DFT results

r²SCAN+rVV10 run on Cs2Ag2BaCl6 (C2/m) finished: mean Bader basin volume (Cs) = 40.6 Å³, mean Bader basin volume (Ag) = 23.6 Å³, mean Bader basin volume (Ba) = 27.5 Å³, mean Bader basin volume (Cl) = 35.1 Å³